{"formula": "A15 PtV₃", "sg": "Pm3̄n", "xc": "HSE06", "bulk modulus B0 [GPa]": 250}
{"formula": "Y2SbO2", "sg": "I4/mmm", "xc": "SevenNet-l3i5 (machine-learned potential)", "bulk modulus B0 [GPa]": 75}
{"formula": "Mo4Mn5CrCo2", "sg": "C2/m", "xc": "HSE06", "bulk modulus B0 [GPa]": 310}
{"formula": "Mg₃N₂OZn", "sg": "P4/mmm", "xc": "CHGNet 0.3.0 (machine-learned potential)", "bulk modulus B0 [GPa]": 97}
{"formula": "CoSi₂", "sg": "C2/m", "case": "fixed CoGe₂ cell", "xc": "PBEsol", "bulk modulus B0 [GPa]": 88, "lab value": "CoSi2 (Fm-3m): bulk modulus = 158 GPa (298 K, 660 A film on Si(100), from fitted C11 and C12, Brillouin scattering)"}
{"formula": "Cu₄Pd", "sg": "C2/m", "xc": "SevenNet-l3i5 (machine-learned potential)", "bulk modulus B0 [GPa]": 154}
{"formula": "AlGa3S4Br4", "sg": "Cm", "xc": "rVV10", "bulk modulus B0 [GPa]": 23}
{"formula": "Eu2Pt6Si", "sg": "C2/m", "xc": "PBEsol", "bulk modulus B0 [GPa]": 168}
{"formula": "Ge₂HfO₈Si", "sg": "C2/m", "xc": "r2SCAN", "bulk modulus B0 [GPa]": 256}
{"formula": "GdRbSSe", "sg": "P2/m", "xc": "SevenNet-l3i5+D3(BJ) (machine-learned potential)", "bulk modulus B0 [GPa]": 40}
{"formula": "AsB₅P₂Sb₂", "sg": "P1", "case": "P1 ordering, 56% unlike pairs", "xc": "PBEsol", "bulk modulus B0 [GPa]": 135}
{"formula": "AlGaSSe₂", "sg": "Cm", "case": "Cm ordering, 57% unlike pairs", "xc": "PET-OMAD-S (machine-learned potential)", "bulk modulus B0 [GPa]": 30}